Computed values

- H interstitial in amorphous In-Ga-Sn-O (In:Ga:Sn = 1:1:1), site average: DD-PBE0 + transition-state theory with r2SCAN prefactors (remark: a learned potential made the glass; not checked against measurements; in r2SCAN it would probably ionise first at some sites; a larger cell would probably lower r2SCAN's barrier at some sites) log10 of the lowest-barrier hop's rate per second (charge -1, from H on metal to a hydroxyl, at 100 °C) 0.5, log10 of the lowest-barrier hop's rate per second (charge -1, from H on metal to a hydroxyl, at 250 °C) 4.3, log10 of the lowest-barrier hop's rate per second (charge -1, from H on metal to a hydroxyl, at 400 °C) 6.4
- a-In-Ga-O (In:Ga = 1:1) containing an F_i defect, site average: HSE06 (relaxed in HSE06) + transition-state theory with r2SCAN prefactors (remark: a learned potential made the glass; not checked against measurements; a lower hop is often missed; one hop doesn't show how mobile it is) log10 of the lowest-barrier hop's rate per second (charge -1, F moves to another place, at 100 °C) -0.8, log10 of the lowest-barrier hop's rate per second (charge -1, F moves to another place, at 250 °C) 3.1, log10 of the lowest-barrier hop's rate per second (charge -1, F moves to another place, at 400 °C) 5.3
- interstitial H2 in amorphous InGaZnO_x (In:Ga:Zn = 3:2:1), mean over sites beside voids: HISS + transition-state theory with r2SCAN prefactors (remark: a learned potential made the glass; not checked against measurements) log10 of the lowest-barrier hop's rate per second (charge 0, H2 moves to another place, at 100 °C) -0.7, log10 of the lowest-barrier hop's rate per second (charge 0, H2 moves to another place, at 250 °C) 3.1, log10 of the lowest-barrier hop's rate per second (charge 0, H2 moves to another place, at 400 °C) 5.2
- F on O's site in amorphous InGaZnO4 of low density (4.75 g/cm³), mean over sites: r2SCAN + transition-state theory (remark: a learned potential made the glass; not checked against measurements; a lower hop is often missed; one hop doesn't show how mobile it is) log10 of the lowest-barrier hop's rate per second (charge +1, F moves to another place, at 100 °C) -8.4, log10 of the lowest-barrier hop's rate per second (charge +1, F moves to another place, at 250 °C) -2.1, log10 of the lowest-barrier hop's rate per second (charge +1, F moves to another place, at 400 °C) 1.3
- H interstitial in amorphous In-W-Zn-O (In:W:Zn = 3:1:2), site average: HISS + transition-state theory with r2SCAN prefactors (remark: a learned potential made the glass; not checked against measurements) log10 of the lowest-barrier hop's rate per second (charge -1, from H on metal to a hydroxyl, at 100 °C) -1.6, log10 of the lowest-barrier hop's rate per second (charge -1, from H on metal to a hydroxyl, at 250 °C) 2.6, log10 of the lowest-barrier hop's rate per second (charge -1, from H on metal to a hydroxyl, at 400 °C) 4.9
- a-In-Ga-O (In:Ga = 2:1) containing an F_i defect, site average: HISS + transition-state theory with r2SCAN prefactors (remark: a learned potential made the glass; not checked against measurements; a lower hop is often missed; one hop doesn't show how mobile it is; leaves out hops that are too fast for the theory, which lowers the mean) log10 of the lowest-barrier hop's rate per second (charge -1, F moves to another place, at 100 °C) -2.1, log10 of the lowest-barrier hop's rate per second (charge -1, F moves to another place, at 250 °C) 2.2, log10 of the lowest-barrier hop's rate per second (charge -1, F moves to another place, at 400 °C) 4.5
- O vacancy holding one H in amorphous In-Sn oxide (In:Sn = 1:1), site average: HISS + transition-state theory with r2SCAN prefactors (remark: a learned potential made the glass; not checked against measurements) log10 of the lowest-barrier hop's rate per second (charge +1, from H on metal to a hydroxyl, at 100 °C) 0.2, log10 of the lowest-barrier hop's rate per second (charge +1, from H on metal to a hydroxyl, at 250 °C) 3.9, log10 of the lowest-barrier hop's rate per second (charge +1, from H on metal to a hydroxyl, at 400 °C) 6.0
- a-Sn-Zn-O (Sn:Zn = 1:2) containing an H_i defect, site average: HSE06 + transition-state theory with r2SCAN prefactors (remark: a learned potential made the glass; not checked against measurements; only 6 of 18 sites gave a value; in r2SCAN it would probably ionise first at some sites) log10 of the lowest-barrier hop's rate per second (charge -1, from H on metal to a hydroxyl, at 100 °C) 3.1, log10 of the lowest-barrier hop's rate per second (charge -1, from H on metal to a hydroxyl, at 250 °C) 6.0, log10 of the lowest-barrier hop's rate per second (charge -1, from H on metal to a hydroxyl, at 400 °C) 7.7